Simulation summary

4H-silicon carbide, N interstitial defect adjacent to a N interstitial defect / DFT (r2SCAN) (remark: the host may rearrange around N_i–N_i(+2); N_i can rearrange into a lower defect) / binding energy E_b (N(i)^+1 + N(i)^+1 → (N(i)–N(i))^+2, positive = bound) 3.47 eV